Computed values

We ran HSE06+D3 on Sb4S3Se2Te [P3m1] (+0.75% uniaxial strain along [1-100]) and found that its cell length a is 3.995 Å, its c is 19.62 Å, its density is 5.347 g/cc, its average distance from each atom to its closest neighbor is 2.774 Å, its shortest S–neighbor distance in the first coordination shell is 2.643 Å and its longest center-to-vertex distance in the S coordination polyhedron is 2.899 Å.

When Zr$_5$Se$_4$ [I4/m, No. 87] (+1% uniaxial deformation along [110]) is calculated with GAM, the density of states N(E) averaged over approximately E$_F$ ± 0.2 eV is 0.644 states/eV per atom.

We ran DFT (LDA) on TiNb4Mo5 [P4/mmm] and found that its computed band gap E$_g$ is 0.00 eV.

When Ca$_3$IrO$_6$ [Fm$\bar{3}$m, No. 225] is calculated with DFT-HSE06 (remark: doubtful: it includes the strain energy of another functional's geometry), the enthalpy of formation is -1.95 eV atom⁻¹.